Calculated properties

1. ordered GaP₀.₂₅Sb₀.₇₅ (P-4m2, no. 115): r2SCAN a-axis length 4.220 Å, cell parameter along the c axis 11.91 Å, ρ 5.287 g/cm3, average nearest-neighbour interatomic distance 2.563 Å
2. La₂Au₄Zn₂GaSn (C222, no. 21): HSE06 (remark: without LO-TO splitting) highest-frequency Γ mode without LO–TO splitting 186 cm^-1
3. Zn3Se2Te (Imm2), -3% biaxial strain in the (001) plane: Stillinger-Weber (force field) atomic volume 24.1 A^3/atom
4. GeNb₂GaSb₂ (P-4m2, no. 115): MS2 (remark: doubtful: it includes the strain energy of another functional's geometry) ΔHf -0.45 eV/atom
5. Au4In2Sn3BiSb2 (I-42m): PBEsol bulk modulus B0 77 GPa
6. Rb₂KTlI₄ (P2/m, no. 10): r2SCAN computed direct band gap 3.951 eV
7. NiPd₅ (Cmmm, no. 65): PET-OMat-S (machine-learned potential) bulk modulus B0 159 GPa
8. Mg₂Rh₂Ge (C2/m, no. 12): r2SCAN near-Fermi-level density of states (DOS, window half-width ≈ 0.4 eV) 0.402 states/eV per atom
9. ordered BaS₀.₅Te₀.₅ (R3m, no. 160): DD-RSH-CAM computed bandgap 2.85 eV
10. V₃MoSe₂Te₆ (P3m1, no. 156): SCAN highest spin moment of any atom 1.410 μB
11. AgInSiTe4 (I-4): r2SCAN+D3(BJ) harmonic average of the effective mass of holes over crystal directions 0.372 mₑ
12. Pd₃Pt₃Ag₂ (C2/m, no. 12): r2SCAN mean interatomic distance between palladium and its 12 nearest neighbouring atoms 2.798 Å, mean interatomic distance between platinum and its 12 nearest neighbouring atoms 2.798 Å